DFT-PBE gives a 2D sheet of Ga3Te2Se a computed band gap of 1.4 eV.

SevenNet-0 (machine-learned potential) gives cubic CdNi2O4 [Fd-3m] (ε_biax = -0.75% in the (110) plane) a strain-induced change in total energy of -2.111 meV/atom and a direction-averaged in-plane stress σip (positive for tension) of -0.318 GPa.

PET-OMat-S (machine-learned potential) gives rhombohedral InGa4As5 [R3m] (+1.6% [1-100] uniaxial strain) a strain-induced change in total energy of 1.733 meV/atom and a uniaxial normal stress (compression negative) of 1.383 GPa.

DFT-PBE gives tetragonal Ga2ScAlO6 [P4/mmm] a volume per atom of 12 Å³/atom.

rev-vdW-DF2 predicts that monoclinic HfI4 [P2/c] has a minimum optical phonon frequency ω_min at the Γ point (imaginary modes negative) of 25.76 1/cm.

optB88-vdW gives corundum V2O3 (remark: not the ground state) a magnetic moment per atom of 0.0 μB/atom.

r²SCAN+SOC gives triclinic ZrPtS4 [P-1] (remark: doubtful: it includes the strain energy of another functional's geometry) an E − E(P2/m ordering) of -46.07 meV/atom.

PBE0@PBE gives AlBN2 [P-3m1] (at 0.5 GPa) a computed band gap of 4.2 eV.

DFT-PBE gives orthorhombic NbTa5IrPt [Pmm2] (ε_biax = +1% in the (100) plane) an electronic density of states near the Fermi level (within about 0.2 eV) of 0.742 states/eV per atom, a strain-induced change in total energy of 5.186 meV/atom and a direction-averaged in-plane stress σip (positive for tension) of 4.834 GPa.

HSE06@PBE predicts that trigonal GeZn5O6 [P3m1] has a computed direct gap Eg,dir of 2.329 eV.

DFT-PBEsol predicts that tetragonal Nb4CrN5 [I4/mmm] (remark: not the ground state) has an electronic density of states near the Fermi level (within about 0.2 eV) of 0.451 states/eV per atom, a spin polarization around the Fermi energy of 7.25 % and a largest atomic spin magnetic moment of 2.205 μ_B.

PET-OMAD-S (machine-learned potential) gives orthorhombic Mg2Hg2SeTe3 [Fmm2] an incompressibility of 39 GPa.

MACE-MPA-0 (machine-learned potential) predicts that rhombohedral Mg4OSe3 [R3m] has a minimum optical phonon frequency ω_min at the Γ point (imaginary modes negative) of -135.4 1/cm.

MS2 gives a 2D sheet of WS2 an electron affinity (EA) of 3.9 eV.

DFT-PBEsol predicts that rhombohedral MnO [R-3m] (-2% [11-20] uniaxial strain) has an electron effective mass m* of 0.33 m_e.

DFT-r2SCAN gives tetragonal Ta2WMo2 [I4mm] (ε_biax = +0.75% in the (001) plane) an electronic density of states near the Fermi level (within about 0.2 eV) of 0.490 states/eV per atom.